First-principles data

With HSE06 hybrid DFT, we obtain for ScCuBaTe₂S (Cmcm) a calculated bandgap of 1.02 eV.